According to DFT-PBE, Fe2RbS3 in Cmcm (uniaxial strain ε = -0.8% along [100]) has a distance from sulfur to the furthest atom in its first coordination sphere of 2.191 angstrom and a mean strain normal to the load axis of 0.242 %.